1. C10H6Br2AuI4N2 (P-1): LDA (remark: doubtful: it includes the strain energy of another functional's geometry) formation energy per atom -0.03 eV per atom
2. orthorhombic Ni₂CuIn (Pmmn, no. 59): r²SCAN formation energy per atom -0.07 eV per atom